Relaxed structures from a DFT study of a Si vacancy near the interface of pseudomorphic Si on Si0.75Ge0.25(001)

They can include metastable forms and reference structures, such as a clean host or a free molecule. Learned potentials proposed many of the starting structures, and made any amorphous part.

A periodic cell (Ge30Si209), relaxed in r2SCAN:
239
Lattice="12.287 0 0 0 12.287 0 0 0 32.6992" pbc="T T T"
Si 7.987 0.603 0.686
Si 11.669 1.871 0.691
Si 3.067 3.061 0.709
Si 6.742 4.327 0.688
Ge 10.437 5.526 0.712
Si 1.846 6.747 0.707
Si 5.521 8 0.703
Ge 9.203 9.218 0.71
Ge 0.633 10.406 0.689
Si 4.309 11.673 0.713
Si 6.164 6.167 2.049
Ge 0.012 0.026 2.081
Si 3.694 1.227 2.074
Ge 7.377 2.466 2.076
Si 11.069 3.667 2.099
Si 2.43 4.897 2.055
Si 9.84 7.378 2.113
Si 1.241 8.56 2.102
Si 4.904 9.829 2.081
Si 8.55 11.079 2.081
Si 0.608 4.317 3.447
Ge 4.29 5.55 3.428
Si 7.985 6.776 3.43
Si 1.881 0.617 3.455
Si 5.521 1.815 3.451
Si 9.246 3.06 3.466
Si 11.687 7.971 3.465
Si 3.069 9.222 3.455
Si 6.732 10.449 3.454
Ge 10.401 11.677 3.485
Si 6.145 0.005 4.826
Ge 8.612 4.925 4.84
Si 0.004 6.136 4.839
Si 3.648 7.388 4.826
Si 7.364 8.598 4.783
Si 11.074 9.803 4.814
Si 2.49 11.078 4.809
Si 9.809 1.258 4.878
Ge 1.221 2.46 4.85
Ge 4.917 3.662 4.861
Si 7.96 0.651 6.207
Si 11.641 1.848 6.247
Si 6.77 4.294 6.246
Si 10.478 5.521 6.232
Si 1.84 6.747 6.202
Ge 5.53 7.956 6.191
Ge 9.221 9.175 6.19
Ge 0.625 10.468 6.201
Si 4.301 11.724 6.183
Si 3.059 3.079 6.259
Si 0 0.035 7.614
Si 3.688 1.24 7.594
Si 7.371 2.466 7.602
Si 11.062 3.69 7.612
Si 2.453 4.923 7.594
Si 6.136 6.105 7.609
Si 9.813 7.322 7.595
Si 1.221 8.581 7.553
Ge 4.93 9.878 7.576
Ge 8.621 11.09 7.6
Si 7.979 6.716 8.949
Si 1.847 0.641 8.959
Si 5.522 1.874 8.953
Si 9.215 3.067 8.969
Si 0.623 4.309 8.969
Si 4.295 5.489 8.964
Ge 11.666 7.994 8.968
Ge 3.034 9.232 8.965
Si 6.774 10.454 8.976
Si 10.481 11.701 9.003
Ge 6.169 0.031 10.341
Si 1.265 2.482 10.329
Si 8.57 4.895 10.322
Si 0.033 6.138 10.342
Ge 7.384 8.587 10.349
Si 2.395 11.091 10.331
Si 9.839 1.247 10.35
Si 4.897 3.67 10.361
Ge 3.689 7.338 10.367
Si 11.061 9.86 10.371
Si 8.028 0.642 11.734
Ge 11.716 1.849 11.74
Si 3.056 3.068 11.748
Si 6.744 4.301 11.703
Ge 10.431 5.566 11.69
Si 9.235 9.247 11.736
Si 0.615 10.443 11.727
Ge 4.249 11.69 11.716
Si 1.827 6.743 11.751
Si 5.538 7.954 11.751
Si 3.616 1.217 13.135
Si 7.391 2.482 13.063
Si 2.471 4.923 13.112
Si 6.151 6.126 13.099
Si 9.819 7.407 13.09
Si 1.25 8.608 13.082
Ge 4.895 9.809 13.13
Si 8.606 11.078 13.088
Si 0.009 12.249 13.121
Ge 11.095 3.751 13.178
Ge 5.525 1.84 14.449
Si 7.996 6.763 14.434
Si 1.81 0.519 14.532
Si 9.182 3.119 14.462
Si 4.307 5.531 14.47
Ge 11.68 8.03 14.482
Si 3.031 9.186 14.521
Si 6.778 10.461 14.456
Si 10.441 11.676 14.451
Si 0.694 4.39 14.556
Ge 9.79 1.243 15.819
Si 4.935 3.712 15.832
Si 8.623 4.953 15.82
Si 7.387 8.606 15.768
Si 6.112 12.254 15.832
Ge 1.241 2.449 15.85
Si 3.711 7.365 15.858
Si 11.025 9.875 15.859
Ge 0.143 6.281 16.035
Si 2.352 10.932 15.969
Si 5.587 7.983 17.128
Si 9.173 9.227 17.146
Si 7.93 0.6 17.194
Si 11.644 1.858 17.207
Si 3.122 3.082 17.196
Si 6.784 4.317 17.171
Si 10.453 5.558 17.206
Si 4.263 11.628 17.179
Si 0.458 10.29 17.403
Si 2.064 7.001 17.514
Si 3.686 1.208 18.525
Si 7.364 2.463 18.525
Si 11.054 3.706 18.545
Si 6.163 6.15 18.517
Si 9.818 7.418 18.51
Si 4.915 9.776 18.496
Si 8.567 11.051 18.525
Si 12.234 12.285 18.539
Si 2.517 4.926 18.554
Si 11.724 8.209 19.641
Si 2.993 8.926 19.58
Si 1.824 0.581 19.85
Si 5.531 1.817 19.873
Si 9.205 3.085 19.876
Si 0.636 4.327 19.858
Si 4.361 5.476 19.904
Si 7.992 6.775 19.875
Si 6.735 10.418 19.874
Si 10.39 11.71 19.891
Si 2.403 10.883 21.03
Si 0.044 6.285 21.065
Si 9.795 1.253 21.237
Si 1.228 2.45 21.203
Si 4.947 3.643 21.242
Si 8.609 4.935 21.214
Si 3.704 7.337 21.183
Si 7.365 8.597 21.227
Si 11.034 9.851 21.185
Si 6.127 12.257 21.214
Si 10.489 5.597 22.483
Si 1.845 6.766 22.522
Si 0.611 10.426 22.514
Si 4.239 11.584 22.466
Si 7.962 0.606 22.577
Si 11.67 1.849 22.556
Si 3.068 3.055 22.558
Si 6.778 4.293 22.58
Si 5.522 7.981 22.558
Si 9.21 9.213 22.559
Si 3.66 1.169 23.858
Si 7.371 2.449 23.927
Si 11.076 3.728 23.867
Si 2.445 4.915 23.889
Si 6.137 6.138 23.911
Si 9.838 7.376 23.9
Si 1.226 8.598 23.891
Si 4.899 9.819 23.897
Si 8.6 11.055 23.915
Si 0.008 12.277 23.884
Si 5.505 1.811 25.233
Si 9.232 3.087 25.241
Si 1.837 0.603 25.252
Si 0.614 4.306 25.255
Si 4.286 5.525 25.251
Si 7.99 6.754 25.253
Si 11.677 7.987 25.258
Si 3.061 9.21 25.255
Si 6.747 10.438 25.253
Si 10.454 11.668 25.252
Si 9.845 1.236 26.599
Si 1.227 2.456 26.604
Si 4.896 3.666 26.59
Si 8.598 4.91 26.609
Si 12.285 6.144 26.615
Si 3.679 7.368 26.608
Si 7.371 8.596 26.606
Si 11.061 9.828 26.614
Si 2.454 11.054 26.612
Si 6.137 12.28 26.609
Si 7.988 0.618 27.95
Si 6.744 4.285 27.949
Si 11.678 1.845 27.968
Si 3.067 3.069 27.964
Si 10.439 5.525 27.967
Si 1.841 6.758 27.969
Si 5.526 7.978 27.957
Si 9.213 9.216 27.963
Si 0.615 10.443 27.97
Si 4.295 11.669 27.968
Si 0.005 0.001 29.323
Si 3.684 1.229 29.324
Si 7.365 2.451 29.316
Si 11.057 3.686 29.328
Si 2.456 4.914 29.321
Si 6.131 6.13 29.309
Si 9.821 7.369 29.317
Si 1.231 8.601 29.325
Si 4.917 9.821 29.314
Si 8.601 11.065 29.315
Si 1.845 0.614 30.683
Si 5.525 1.842 30.684
Si 9.206 3.066 30.675
Si 0.619 4.303 30.68
Si 4.294 5.527 30.683
Si 7.971 6.753 30.664
Si 11.668 7.981 30.667
Si 3.082 9.209 30.678
Si 6.754 10.446 30.669
Si 10.446 11.68 30.671
Si 9.83 1.229 32.04
Si 1.23 2.459 32.039
Si 4.903 3.686 32.044
Si 8.573 4.91 32.018
Si 0.017 6.153 32.029
Si 3.684 7.37 32.048
Si 7.342 8.593 32.018
Si 11.053 9.826 32.004
Si 2.495 11.061 32.024
Si 6.142 12.283 32.038

A periodic cell (Ge30Si209, charge +1, net moment 1 μB), relaxed in r2SCAN:
239
Lattice="12.287 0 0 0 12.287 0 0 0 32.6992" pbc="T T T"
Si 7.983 0.61 0.685
Si 11.667 1.878 0.691
Si 3.062 3.068 0.709
Si 6.738 4.333 0.687
Ge 10.436 5.533 0.711
Si 1.843 6.755 0.706
Si 5.517 8.007 0.704
Ge 9.201 9.226 0.71
Ge 0.63 10.413 0.689
Si 4.305 11.68 0.712
Si 6.159 6.174 2.045
Ge 0.011 0.035 2.078
Si 3.691 1.236 2.071
Ge 7.374 2.474 2.072
Si 11.066 3.676 2.095
Si 2.426 4.905 2.052
Si 9.837 7.385 2.108
Si 1.239 8.568 2.098
Si 4.901 9.839 2.079
Si 8.549 11.088 2.078
Si 5.518 1.827 3.445
Si 0.604 4.327 3.442
Ge 4.285 5.56 3.421
Si 7.98 6.784 3.42
Si 3.066 9.232 3.449
Si 6.73 10.462 3.446
Si 1.878 0.627 3.45
Si 9.242 3.07 3.459
Si 11.683 7.98 3.457
Ge 10.399 11.688 3.478
Si 6.145 0.02 4.818
Ge 1.22 2.471 4.843
Ge 8.607 4.936 4.829
Si 12.286 6.148 4.831
Si 3.643 7.4 4.816
Si 7.36 8.608 4.766
Si 11.072 9.814 4.802
Si 2.488 11.089 4.8
Si 9.808 1.27 4.868
Ge 4.912 3.675 4.852
Si 7.96 0.668 6.197
Si 11.639 1.861 6.236
Si 6.765 4.31 6.234
Si 10.472 5.533 6.22
Si 1.835 6.761 6.19
Ge 5.527 7.972 6.173
Ge 9.216 9.182 6.168
Ge 0.622 10.48 6.187
Si 4.301 11.739 6.169
Si 3.056 3.094 6.251
Si 1.216 8.595 7.538
Si 12.284 0.046 7.597
Si 3.69 1.253 7.578
Si 7.373 2.488 7.59
Si 11.057 3.704 7.598
Si 2.446 4.941 7.582
Si 6.133 6.127 7.591
Si 9.808 7.337 7.579
Ge 4.927 9.892 7.559
Ge 8.617 11.096 7.572
Si 1.846 0.656 8.936
Si 5.524 1.892 8.935
Si 4.292 5.516 8.942
Si 7.975 6.734 8.933
Ge 11.66 8.01 8.949
Ge 3.031 9.248 8.944
Si 9.213 3.093 8.961
Si 0.614 4.328 8.953
Si 6.773 10.469 8.955
Si 10.469 11.705 8.971
Ge 6.179 0.045 10.321
Si 9.82 1.246 10.308
Si 1.259 2.496 10.296
Si 4.907 3.699 10.326
Si 8.575 4.931 10.318
Si 0.023 6.159 10.327
Ge 3.684 7.361 10.35
Ge 7.382 8.609 10.332
Si 11.054 9.875 10.348
Si 2.394 11.106 10.307
Si 8.028 0.655 11.729
Ge 11.692 1.843 11.673
Si 3.061 3.103 11.693
Si 6.746 4.324 11.681
Ge 10.432 5.619 11.702
Si 1.819 6.758 11.728
Si 5.538 7.963 11.732
Si 9.232 9.274 11.724
Si 0.61 10.463 11.7
Ge 4.25 11.706 11.69
Si 7.379 2.502 13.039
Si 3.645 1.264 13.071
Ge 11.053 3.721 13.095
Si 2.468 4.933 13.07
Si 6.159 6.144 13.082
Si 9.82 7.481 13.123
Si 1.239 8.63 13.051
Ge 4.928 9.84 13.106
Si 8.616 11.092 13.089
Si 12.279 12.272 13.075
Si 1.806 0.601 14.439
Ge 5.518 1.865 14.435
Si 9.159 3.142 14.433
Si 0.646 4.331 14.427
Si 4.311 5.541 14.433
Si 7.992 6.798 14.445
Ge 11.707 8.144 14.539
Si 3.028 9.182 14.478
Si 6.797 10.471 14.47
Si 10.46 11.698 14.465
Si 2.532 11.083 15.744
Ge 9.773 1.28 15.786
Ge 1.222 2.474 15.817
Si 4.914 3.728 15.82
Si 8.588 4.96 15.807
Ge 0.024 6.161 15.834
Si 3.715 7.364 15.814
Si 7.414 8.633 15.807
Si 6.132 12.282 15.809
Si 11.157 10.046 15.992
Si 7.94 0.611 17.194
Si 11.639 1.837 17.179
Si 3.102 3.073 17.179
Si 6.759 4.322 17.164
Si 10.426 5.525 17.177
Si 1.901 6.746 17.197
Si 5.562 8 17.158
Si 9.259 9.255 17.188
Si 4.287 11.655 17.186
Si 12.22 12.158 18.326
Si 3.678 1.218 18.516
Si 7.349 2.468 18.519
Si 11.039 3.687 18.532
Si 2.475 4.894 18.54
Si 6.147 6.154 18.52
Si 9.834 7.382 18.517
Si 1.268 8.562 18.52
Si 4.914 9.813 18.523
Si 8.563 11.056 18.538
Si 1.784 0.522 19.754
Si 11.686 7.99 19.846
Si 10.447 11.641 19.825
Si 5.516 1.837 19.875
Si 9.199 3.063 19.871
Si 0.609 4.288 19.861
Si 4.311 5.527 19.878
Si 7.99 6.764 19.87
Si 3.072 9.208 19.869
Si 6.737 10.436 19.888
Si 9.837 1.212 21.195
Si 1.199 2.398 21.156
Si 4.91 3.678 21.225
Si 8.595 4.913 21.219
Si 0.004 6.138 21.211
Si 3.686 7.362 21.226
Si 7.367 8.595 21.229
Si 11.059 9.821 21.206
Si 2.441 11.051 21.199
Si 6.132 12.284 21.226
Si 3.047 3.037 22.532
Si 7.992 0.596 22.558
Si 11.668 1.825 22.554
Si 6.755 4.292 22.573
Si 10.442 5.524 22.563
Si 1.838 6.752 22.568
Si 5.527 7.979 22.579
Si 9.216 9.21 22.567
Si 0.608 10.436 22.563
Si 4.282 11.672 22.562
Si 3.674 1.223 23.916
Si 7.378 2.445 23.913
Si 11.058 3.676 23.91
Si 2.441 4.889 23.898
Si 6.139 6.133 23.925
Si 9.828 7.365 23.919
Si 1.222 8.595 23.919
Si 4.903 9.828 23.916
Si 8.6 11.051 23.922
Si 12.282 12.278 23.918
Si 1.835 0.611 25.272
Si 5.526 1.835 25.261
Si 9.216 3.063 25.268
Si 0.608 4.293 25.268
Si 4.288 5.51 25.258
Si 7.985 6.751 25.272
Si 11.667 7.982 25.274
Si 3.064 9.212 25.27
Si 6.75 10.44 25.268
Si 10.441 11.669 25.275
Si 9.828 1.226 26.629
Si 1.224 2.455 26.626
Si 4.912 3.677 26.617
Si 8.598 4.906 26.623
Si 12.282 6.138 26.623
Si 3.676 7.361 26.611
Si 7.367 8.597 26.62
Si 11.054 9.826 26.627
Si 2.452 11.057 26.623
Si 6.136 12.283 26.621
Si 7.978 0.614 27.975
Si 11.67 1.845 27.983
Si 3.071 3.07 27.975
Si 6.751 4.295 27.974
Si 10.438 5.523 27.977
Si 1.839 6.757 27.973
Si 5.521 7.977 27.964
Si 9.208 9.216 27.977
Si 0.611 10.444 27.977
Si 4.293 11.672 27.977
Si 0.001 0.001 29.33
Si 3.682 1.231 29.333
Si 7.362 2.454 29.332
Si 11.055 3.687 29.339
Si 2.457 4.917 29.326
Si 6.132 6.139 29.324
Si 9.82 7.369 29.324
Si 1.228 8.602 29.328
Si 4.912 9.822 29.317
Si 8.595 11.061 29.33
Si 1.841 0.618 30.687
Si 5.521 1.847 30.693
Si 9.204 3.07 30.685
Si 0.619 4.307 30.684
Si 4.292 5.533 30.689
Si 7.971 6.76 30.674
Si 11.666 7.984 30.67
Si 3.077 9.213 30.68
Si 6.747 10.446 30.677
Si 10.442 11.683 30.678
Si 6.138 -0.001 32.041
Si 9.829 1.233 32.044
Si 1.228 2.464 32.041
Si 4.899 3.692 32.048
Si 8.57 4.915 32.023
Si 0.016 6.158 32.03
Si 7.339 8.598 32.025
Si 11.051 9.829 32.006
Si 2.492 11.066 32.025
Si 3.681 7.376 32.05

A periodic cell (Ge30Si209, charge +1, net moment 1 μB), relaxed in r2SCAN:
239
Lattice="12.287 0 0 0 12.287 0 0 0 32.6992" pbc="T T T"
Si 7.988 0.603 0.689
Si 11.67 1.869 0.693
Si 3.066 3.06 0.711
Si 6.742 4.325 0.691
Ge 10.438 5.524 0.714
Si 1.846 6.746 0.709
Si 5.52 7.998 0.707
Ge 9.204 9.217 0.713
Ge 0.633 10.405 0.692
Si 4.309 11.671 0.716
Si 6.165 6.167 2.05
Ge 0.013 0.026 2.082
Si 3.694 1.228 2.074
Ge 7.379 2.466 2.076
Si 11.071 3.667 2.098
Si 2.431 4.897 2.054
Si 9.842 7.377 2.112
Si 1.243 8.56 2.101
Si 4.904 9.83 2.081
Si 8.552 11.079 2.081
Si 5.521 1.818 3.448
Si 0.609 4.319 3.444
Ge 4.29 5.552 3.424
Si 7.986 6.778 3.426
Si 6.734 10.453 3.45
Si 1.881 0.619 3.454
Si 9.248 3.062 3.462
Si 11.688 7.973 3.462
Si 3.069 9.225 3.452
Ge 10.403 11.679 3.483
Si 6.147 0.009 4.82
Ge 1.222 2.463 4.846
Ge 8.614 4.929 4.832
Si 0.006 6.14 4.833
Si 3.649 7.392 4.819
Si 7.367 8.603 4.774
Si 11.077 9.807 4.808
Si 2.491 11.082 4.804
Si 9.811 1.261 4.872
Ge 4.917 3.666 4.854
Si 7.962 0.657 6.197
Si 11.642 1.854 6.241
Si 6.771 4.301 6.234
Si 10.48 5.526 6.222
Si 1.841 6.754 6.194
Ge 5.533 7.965 6.177
Ge 9.224 9.179 6.18
Ge 0.627 10.474 6.194
Si 4.303 11.731 6.175
Si 3.06 3.086 6.251
Si 1.224 8.589 7.544
Si 0.002 0.042 7.606
Si 3.69 1.249 7.583
Si 7.372 2.474 7.588
Si 11.061 3.697 7.603
Si 2.454 4.931 7.583
Si 6.141 6.117 7.591
Si 9.816 7.328 7.583
Ge 4.933 9.885 7.563
Ge 8.624 11.095 7.586
Si 1.851 0.652 8.948
Si 5.525 1.887 8.938
Si 4.301 5.507 8.942
Si 7.982 6.723 8.933
Si 9.211 3.077 8.957
Si 0.622 4.32 8.954
Ge 11.667 8.003 8.955
Ge 3.038 9.242 8.952
Si 6.777 10.463 8.959
Si 10.48 11.708 8.989
Ge 6.174 0.041 10.32
Si 9.834 1.256 10.331
Si 1.268 2.496 10.311
Si 4.909 3.695 10.335
Si 8.567 4.906 10.311
Si 0.033 6.148 10.328
Ge 7.389 8.594 10.327
Si 2.403 11.102 10.317
Ge 3.695 7.35 10.35
Si 11.061 9.868 10.355
Si 8.025 0.654 11.719
Ge 11.712 1.86 11.71
Si 3.069 3.104 11.709
Si 6.743 4.317 11.697
Ge 10.428 5.577 11.673
Si 1.83 6.756 11.73
Si 5.549 7.961 11.729
Si 9.233 9.258 11.718
Si 0.617 10.457 11.705
Ge 4.26 11.702 11.698
Si 3.644 1.265 13.079
Si 7.392 2.495 13.051
Si 2.473 4.941 13.094
Si 6.144 6.143 13.098
Si 9.807 7.416 13.071
Si 1.254 8.623 13.054
Ge 4.92 9.816 13.106
Si 8.606 11.089 13.07
Si 0.012 12.268 13.091
Ge 11.085 3.754 13.151
Si 1.836 0.599 14.444
Ge 5.529 1.861 14.438
Si 9.183 3.122 14.45
Si 7.992 6.775 14.432
Ge 11.679 8.036 14.444
Si 10.444 11.689 14.424
Si 0.686 4.386 14.517
Si 4.292 5.555 14.472
Si 3.046 9.204 14.477
Si 6.791 10.468 14.455
Ge 9.802 1.247 15.807
Ge 1.244 2.469 15.833
Si 4.924 3.73 15.827
Si 8.606 4.95 15.808
Si 7.397 8.614 15.783
Si 11.04 9.878 15.82
Si 2.445 11.046 15.823
Si 6.134 12.273 15.819
Si 3.683 7.401 15.861
Ge 0.099 6.263 15.977
Si 5.569 7.997 17.137
Si 0.564 10.524 17.148
Si 7.946 0.609 17.186
Si 11.651 1.871 17.193
Si 3.111 3.102 17.192
Si 6.774 4.32 17.168
Si 10.441 5.532 17.187
Si 9.207 9.236 17.157
Si 4.286 11.665 17.162
Si 1.966 6.972 17.457
Si 12.259 0.021 18.529
Si 3.686 1.228 18.52
Si 7.361 2.463 18.521
Si 11.046 3.699 18.544
Si 6.145 6.151 18.513
Si 9.81 7.381 18.495
Si 4.878 9.795 18.489
Si 8.561 11.049 18.522
Si 2.486 4.944 18.559
Si 2.964 9.006 19.656
Si 1.839 0.584 19.857
Si 5.529 1.822 19.874
Si 9.205 3.061 19.877
Si 0.629 4.276 19.87
Si 4.339 5.487 19.903
Si 7.975 6.753 19.887
Si 6.718 10.418 19.869
Si 10.409 11.674 19.865
Si 11.543 7.939 19.95
Si 2.406 10.92 21.079
Si 9.81 1.219 21.23
Si 1.231 2.426 21.223
Si 4.932 3.647 21.241
Si 8.6 4.905 21.222
Si 0.035 6.122 21.216
Si 3.674 7.342 21.186
Si 7.356 8.592 21.221
Si 11.057 9.845 21.215
Si 6.125 12.258 21.216
Si 4.253 11.595 22.496
Si 7.969 0.592 22.573
Si 11.668 1.824 22.569
Si 3.069 3.048 22.572
Si 6.763 4.28 22.587
Si 10.435 5.525 22.57
Si 1.857 6.744 22.578
Si 5.51 7.975 22.562
Si 9.197 9.192 22.573
Si 0.622 10.419 22.554
Si 3.663 1.17 23.88
Si 7.371 2.434 23.929
Si 11.065 3.672 23.919
Si 2.457 4.892 23.924
Si 6.132 6.13 23.915
Si 9.831 7.362 23.925
Si 1.225 8.585 23.921
Si 4.899 9.812 23.908
Si 8.6 11.047 23.925
Si 0.003 12.267 23.912
Si 5.51 1.803 25.247
Si 1.839 0.595 25.269
Si 9.215 3.057 25.273
Si 0.613 4.289 25.277
Si 4.295 5.512 25.274
Si 7.977 6.745 25.27
Si 11.672 7.975 25.279
Si 3.065 9.202 25.274
Si 6.747 10.425 25.265
Si 10.449 11.655 25.271
Si 9.837 1.215 26.626
Si 1.228 2.443 26.623
Si 4.905 3.655 26.608
Si 8.595 4.899 26.622
Si 12.283 6.131 26.631
Si 3.681 7.358 26.623
Si 7.367 8.588 26.622
Si 11.057 9.818 26.631
Si 2.454 11.046 26.627
Si 6.138 12.27 26.62
Si 7.983 0.603 27.971
Si 11.676 1.834 27.983
Si 3.07 3.06 27.977
Si 6.746 4.277 27.968
Si 10.435 5.516 27.978
Si 1.841 6.75 27.98
Si 5.524 7.972 27.973
Si 9.21 9.207 27.978
Si 0.615 10.435 27.981
Si 4.297 11.661 27.98
Si 3.686 1.222 29.334
Si 7.367 2.443 29.33
Si 11.056 3.678 29.338
Si 2.458 4.907 29.329
Si 6.131 6.124 29.322
Si 9.82 7.36 29.327
Si 1.231 8.594 29.334
Si 4.916 9.815 29.325
Si 8.599 11.053 29.331
Si 0.005 12.279 29.333
Si 1.846 0.609 30.69
Si 5.525 1.837 30.694
Si 9.207 3.061 30.685
Si 0.619 4.298 30.685
Si 4.294 5.523 30.691
Si 7.971 6.748 30.674
Si 11.667 7.976 30.673
Si 3.08 9.204 30.685
Si 6.752 10.44 30.681
Si 10.446 11.674 30.68
Si 9.832 1.224 32.046
Si 1.231 2.456 32.042
Si 8.573 4.906 32.024
Si 0.018 6.149 32.033
Si 7.342 8.588 32.026
Si 11.054 9.821 32.009
Si 2.496 11.057 32.029
Si 6.143 12.279 32.046
Si 4.903 3.683 32.05
Si 3.684 7.367 32.053

A periodic cell (Ge30Si209, charge +2), relaxed in r2SCAN:
239
Lattice="12.287 0 0 0 12.287 0 0 0 32.6992" pbc="T T T"
Si 7.988 0.604 0.691
Si 11.671 1.871 0.694
Si 3.066 3.062 0.712
Si 6.742 4.326 0.693
Ge 10.439 5.526 0.717
Si 1.846 6.747 0.71
Si 5.521 8 0.708
Ge 9.205 9.219 0.715
Ge 0.634 10.406 0.693
Si 4.309 11.673 0.717
Si 6.162 6.166 2.05
Ge 0.012 0.026 2.081
Si 3.692 1.228 2.074
Ge 7.377 2.466 2.076
Si 11.07 3.667 2.098
Si 2.429 4.897 2.054
Si 9.84 7.377 2.113
Si 1.241 8.56 2.101
Si 4.902 9.83 2.082
Si 8.551 11.079 2.082
Si 5.52 1.815 3.445
Si 0.609 4.315 3.444
Ge 4.288 5.549 3.423
Si 7.986 6.774 3.424
Si 6.733 10.449 3.447
Si 1.88 0.616 3.451
Si 9.248 3.058 3.46
Si 11.688 7.969 3.46
Si 3.068 9.221 3.451
Ge 10.403 11.676 3.48
Si 6.144 0.005 4.816
Ge 1.221 2.458 4.844
Ge 8.611 4.923 4.829
Si 0.004 6.135 4.832
Si 3.645 7.387 4.817
Si 7.363 8.597 4.77
Si 11.074 9.802 4.804
Si 2.488 11.077 4.801
Si 9.81 1.256 4.868
Ge 4.915 3.661 4.851
Si 7.961 0.649 6.19
Si 11.641 1.845 6.236
Si 3.06 3.077 6.249
Si 6.769 4.293 6.229
Si 10.478 5.517 6.218
Si 1.839 6.745 6.192
Ge 5.53 7.956 6.173
Ge 9.221 9.169 6.172
Ge 0.625 10.465 6.189
Si 4.3 11.724 6.168
Si 1.22 8.579 7.539
Si -0.001 0.032 7.599
Si 3.691 1.238 7.579
Si 7.37 2.464 7.58
Si 11.058 3.686 7.597
Si 2.451 4.921 7.58
Si 6.136 6.107 7.585
Si 9.812 7.317 7.575
Ge 4.928 9.877 7.555
Ge 8.618 11.084 7.574
Si 1.85 0.637 8.938
Si 5.529 1.872 8.933
Si 9.208 3.063 8.948
Si 0.618 4.306 8.949
Si 4.299 5.492 8.938
Si 7.978 6.712 8.923
Ge 11.662 7.991 8.947
Ge 3.036 9.23 8.944
Si 6.773 10.452 8.948
Si 10.474 11.69 8.974
Ge 6.178 0.026 10.318
Si 9.822 1.231 10.315
Si 1.265 2.478 10.302
Si 4.909 3.677 10.329
Si 8.559 4.892 10.299
Si 0.025 6.134 10.32
Ge 3.692 7.338 10.341
Ge 7.381 8.584 10.313
Si 11.054 9.854 10.346
Si 2.401 11.09 10.309
Si 8.03 0.634 11.723
Ge 11.703 1.826 11.684
Si 3.067 3.08 11.699
Si 6.742 4.299 11.69
Ge 10.417 5.562 11.66
Si 1.825 6.739 11.715
Si 5.548 7.947 11.718
Si 9.222 9.246 11.703
Si 0.614 10.44 11.691
Ge 4.261 11.688 11.688
Si 7.389 2.478 13.047
Si 1.25 8.607 13.039
Si 3.646 1.245 13.078
Ge 11.057 3.71 13.111
Si 2.468 4.922 13.074
Si 6.141 6.129 13.087
Si 9.781 7.404 13.054
Ge 4.928 9.805 13.093
Si 8.613 11.064 13.08
Si 0.012 12.245 13.084
Si 1.831 0.581 14.438
Ge 5.527 1.851 14.434
Si 9.177 3.101 14.446
Si 0.665 4.312 14.447
Si 7.978 6.764 14.434
Ge 11.66 8.018 14.406
Si 10.462 11.667 14.435
Si 4.287 5.534 14.451
Si 3.048 9.192 14.451
Si 6.79 10.455 14.457
Ge 9.807 1.227 15.811
Ge 1.24 2.446 15.828
Si 4.915 3.723 15.823
Si 8.584 4.931 15.803
Si 3.672 7.393 15.836
Si 7.378 8.603 15.793
Si 11.053 9.831 15.842
Si 2.469 11.025 15.819
Si 6.143 12.271 15.816
Ge 0.009 6.165 15.861
Si 0.599 10.504 17.145
Si 7.949 0.603 17.191
Si 11.661 1.84 17.191
Si 3.103 3.095 17.182
Si 6.759 4.314 17.168
Si 10.414 5.499 17.179
Si 1.869 6.781 17.233
Si 5.54 7.994 17.153
Si 9.201 9.217 17.167
Si 4.298 11.681 17.16
Si 3.692 1.237 18.526
Si 7.362 2.464 18.522
Si 11.048 3.676 18.545
Si 6.15 6.156 18.515
Si 9.84 7.37 18.498
Si 4.889 9.824 18.497
Si 8.577 11.048 18.525
Si 2.464 4.935 18.559
Si 12.284 12.275 18.556
Si 1.848 0.625 19.877
Si 5.529 1.845 19.88
Si 9.203 3.063 19.882
Si 0.614 4.288 19.88
Si 4.323 5.527 19.888
Si 7.99 6.76 19.884
Si 11.635 7.96 19.892
Si 3.065 9.21 19.851
Si 6.735 10.438 19.883
Si 10.419 11.672 19.878
Si 9.82 1.227 21.235
Si 1.228 2.455 21.238
Si 4.92 3.682 21.236
Si 8.602 4.915 21.225
Si 0.033 6.143 21.216
Si 3.659 7.369 21.204
Si 7.366 8.6 21.222
Si 11.084 9.837 21.206
Si 2.428 11.041 21.197
Si 6.135 12.284 21.226
Si 7.981 0.608 22.582
Si 11.669 1.84 22.58
Si 3.071 3.074 22.582
Si 6.759 4.299 22.584
Si 10.438 5.54 22.57
Si 1.847 6.761 22.592
Si 5.519 7.997 22.571
Si 9.217 9.201 22.569
Si 0.615 10.443 22.587
Si 4.296 11.656 22.564
Si 12.284 0.002 23.935
Si 3.674 1.22 23.92
Si 7.372 2.454 23.932
Si 11.066 3.69 23.924
Si 2.458 4.912 23.936
Si 6.133 6.143 23.922
Si 9.835 7.373 23.93
Si 1.227 8.602 23.937
Si 4.907 9.828 23.928
Si 8.609 11.056 23.924
Si 1.841 0.614 25.284
Si 5.525 1.832 25.272
Si 9.216 3.076 25.276
Si 0.613 4.304 25.285
Si 4.298 5.529 25.284
Si 7.98 6.761 25.276
Si 11.672 7.988 25.289
Si 3.07 9.216 25.287
Si 6.761 10.436 25.275
Si 10.445 11.671 25.286
Si 9.832 1.232 26.634
Si 1.228 2.46 26.634
Si 4.911 3.679 26.626
Si 8.595 4.913 26.629
Si 12.284 6.144 26.639
Si 3.685 7.372 26.634
Si 7.372 8.599 26.632
Si 11.057 9.831 26.64
Si 2.457 11.06 26.636
Si 6.143 12.283 26.628
Si 7.984 0.616 27.981
Si 11.675 1.847 27.989
Si 3.072 3.072 27.985
Si 6.752 4.293 27.981
Si 10.437 5.527 27.985
Si 1.843 6.76 27.987
Si 5.528 7.983 27.981
Si 9.214 9.217 27.988
Si 0.617 10.445 27.987
Si 4.301 11.671 27.985
Si 0.005 0.002 29.337
Si 3.688 1.232 29.339
Si 7.366 2.454 29.339
Si 11.055 3.688 29.343
Si 2.459 4.917 29.336
Si 6.134 6.138 29.332
Si 9.822 7.369 29.335
Si 1.232 8.604 29.339
Si 4.918 9.826 29.332
Si 8.6 11.062 29.338
Si 1.847 0.615 30.692
Si 5.526 1.844 30.7
Si 9.208 3.067 30.691
Si 0.619 4.304 30.689
Si 4.295 5.53 30.697
Si 7.974 6.756 30.682
Si 11.67 7.982 30.678
Si 3.082 9.21 30.689
Si 6.754 10.447 30.687
Si 10.448 11.681 30.685
Si 9.832 1.229 32.05
Si 1.231 2.461 32.044
Si 8.573 4.911 32.029
Si 0.018 6.154 32.036
Si 7.342 8.594 32.032
Si 11.054 9.826 32.012
Si 2.495 11.062 32.031
Si 6.143 12.284 32.049
Si 4.902 3.688 32.054
Si 3.684 7.372 32.057
